Simulation summary

Crystal & Space group & Case & Method & Remark & Result \\
\hline
gas-phase dissociative ionization e⁻ + GeEtCl3 → GeCl3 + C2H5⁺ + 2 e⁻ & - & - & CCSD(T)//ωB97X-D3(BJ) & not checked against measurements & 0 K thermochemical threshold energy 11.45 eV \\
step HCOOH* → HCO* + OH* on the (211) surface of rhodium precovered with 1.7 (EtCp) per nm² & - & 1.78 nm² cell & harmonic transition-state theory on optB88-vdW//rev-vdW-DF2 & the same calculation in rev-vdW-DF2 missed its lab check on clean surfaces' barriers; any barrier to entering the layer is left out & log10(s$_r$) at 300 °C, with s$_r$ the reactive sticking coefficient without blocking by the layer -0.3 \\
wurtzite aluminum nitride & P6$_3$mc, No. 186 & Be$_{\mathrm{Al}}$-V$_{\mathrm{Al}}$, charge -1, spin 3/2, about Cs symmetry, nucleus: Al with 4 N at 1.85 to 1.90 Å, 3.79 Å from the atom with the most spin, mean of 2 alike & HSE06 & a state with opposed spins is lower; the ground state is unsure; the isotropic part lacks core polarization & aluminum-27 A-tensor principal value closest to zero -6.45 MHz; aluminum-27 A-tensor principal value ranked second by magnitude -7.77 MHz; principal ²⁷Al hyperfine coupling of largest magnitude -7.82 MHz \\
bare θ-TaN(0001), Ta termination & - & ordered monolayer of the phosphonic acid C8H19O3P (R-PO(OH)2 → RPO3H* + ½ H2, R = octyl), 4.48 molecules per nm², 1 per cell & optB88-vdW on rev-vdW-DF2 geometries & not checked against measurements; the uncoated surface has a lower, rebuilt form & reaction energy per molecule relative to the uncoated surface and gas-phase molecules (negative = favorable) -4.07 eV \\
anatase titanium dioxide & - & Co$_{\mathrm{Ti}}$ defect, charge +2, spin 3/2, about C1 symmetry, nucleus: O with 1 Co at 1.83 Å and 2 Ti at 2.16 to 2.32 Å, 1.83 Å from the atom with the most spin & r2SCAN on HSE06 geometries & a lower, rearranged state exists & ¹⁷O quadrupole coupling constant -9.76 MHz; ∫(ρ↑ − ρ↓) dV over the atom's Voronoi cell 0.736 electrons \\
amorphous InGaZnO_x (In/Ga/Zn molar ratio 1/2/1) & - & O atom (bonded to 1 In, 2 Ga and 1 Zn at 1.88 to 2.18 Å), defect-free, quenched sample 8 & HSE06 on r2SCAN geometries & such values missed their lab check; a learned potential made the glass & oxygen-17 quadrupolar coupling C_Q 3.84 MHz \\
hexagonal lanthanum oxide & P$\bar{3}$m1, No. 164 & N$_{\mathrm{O}}$-Si$_{\mathrm{La}}$, charge +1, spin 1/2, on the O site with 6 La at a mean 2.73 Å, about Cs symmetry, nucleus: O with 4 La at 2.33 to 2.41 Å, 3.0 Å from the atom with the most spin, mean of 2 alike & r2SCAN on HSE06 geometries & this charge is never the stable one; in a test radical the isotropic part was over 25% off the all-electron value & isotropic ¹⁷O hyperfine constant A$_{iso}$ -0.30 MHz; ¹⁷O anisotropic hfi parameter (A∥ − a)/2 -0.93 MHz \\
surface-hydroxylated m-HfO$_2$(001) (7.6 OH_br/nm²) & - & surface Hf atom (bonded to 6 O, and to O of the adsorbate; 1.0 Å below the adsorbate-free surface's top heavy atom) beside intact adsorbed hexafluoroacetylacetone (enol), coverage 0.95 per nm² & PBEsol ΔSCF on r2SCAN+rVV10 geometries & its lab check passed, but had no case like this; at best metastable, as a reacted form is lower; less sure for a transition metal in a compound & XPS chemical shift of Hf 4f7/2 from the substrate component -0.01 eV \\